crystal, symmetry, case, lab value, method, remark, result
Hf3Ti2NbCoSb2, Amm2, -, -, MACE-MPA-0 (machine-learned potential), -, volume 19 Å³ per atom
AuAsTe, Pca2₁, -, -, optB88-vdW, -, theoretical smallest direct gap 0.429 eV
Ge₈S₃Se₄Te, Cm, "neutral v_Ge center (site 2 of 8), 48-atom cell, from the pure elements", -, MACE-MPA-0 (machine-learned potential), -, formation energy -0.4 eV
Cs₂MoOCl₅, I4mm, "(100) slab, 3.6 Å film", -, GGA-PBEsol, -, electron affinity 4.3 eV
Zr₅In₃, Fmmm, -, -, HSE12, -, theoretical band gap 0.0 eV
ordered In₂Se₀.₂₅S₀.₇₅, Cm, -, -, HSE, -, theoretical band gap 0.0 eV
TiPo, P6₃/mmc, "(10-10) slab, 12.9 Å film", -, r²SCAN, -, work function 3.9 eV
RbFeO6I, P312, -, -, r²SCAN, -, largest spin moment on one atom 1.734 μB
Au₃GeSb, P-1, "(010) slab, 12.4 Å film", -, r²SCAN, -, density of states within about 0.2 eV of the Fermi level 0.388 states/eV per atom
cubic perovskite BaMoO₃, -, -, a = 4.04 Å (cubic perovskite), GGA-PBEsol, -, lattice constant a 4.016 Å
SrAgIn, P31m, "Au substituting for Ag (next to 3 In and 6 Sr), 1 in 9", -, GGA-PBEsol, -, substitution energy -0.8 eV
Ti2WMoTe8, Pmm2, "Nb substituting for Mo, 1 in 4", -, PET-OMat-S (machine-learned potential), doubtful: it includes the strain energy of another functional's geometry, substitution energy -0.6 eV
ScAl₂N₃, P3m1, "neutral v_Al center (site 1 of 4), 48-atom cell, from the pure elements", -, r²SCAN, doubtful, formation energy 9.2 eV
V2W3N5, P-6m2, "Sn substituting for V, 1 in 8", -, r2SCAN+D3(BJ), "doubtful: the cells may differ in a second way, such as a distortion that only some of them made, so their differences needn't come from the stated change", substitution energy 5.8 eV
Pb₂SnSTe₂, P-3m1, -, -, r²SCAN, -, hole mass (harmonic mean over directions) 0.106 m_e
BaLaBi, I4/mmm, "neutral v_La center, 30-atom cell", -, vdW-DF, -, density of states within about 0.4 eV of the Fermi level 0.978 states/eV per atom